First-principles data

AlInAs₂(100) [P4̄m2] [zincblende (110)]/ScNiSb(110) [F4̄3m] heterointerface
functional: r2SCAN+rVV10 with HSE06 band edges
valence band discontinuity ΔE_v (positive if higher in AlInAs₂): -1.22 eV
conduction band discontinuity ΔE_c (positive if higher in AlInAs₂): -0.178 eV

Pb₂ZrTiO₆(110) [I4mm] [perovskite (100)]/PbTiO₃(110) [Pm3̄m] heterointerface
functional: r2SCAN+rVV10 with HSE06 band edges
valence band discontinuity ΔE_v (positive if higher in Pb₂ZrTiO₆): 0.559 eV

I41/amd BaCu2O2(001) on Pnma Sb2S3(100)
functional: r2SCAN+rVV10 with HSE06 band edges
valence band discontinuity ΔE_v (positive if higher in BaCu₂O₂): 0.784 eV
conduction band discontinuity ΔE_c (positive if higher in BaCu₂O₂): 1.58 eV

CdCN₂(011̄2) [R3̄m]/AlGa₃N₄(010) [Cm] [wurtzite (11-20)] heterointerface
functional: r2SCAN+rVV10 with HSE06 band edges
valence band discontinuity ΔE_v (positive if higher in CdCN₂): -0.440 eV
conduction band discontinuity ΔE_c (positive if higher in CdCN₂): -0.575 eV